Within r2SCAN meta-GGA, V_Ba× in Ba₂Cu₄SnGe₃ [P4̄m2, #115] (30-atom cell, chemical potentials of the pure elements) is found to have a formation energy of 3.64 eV.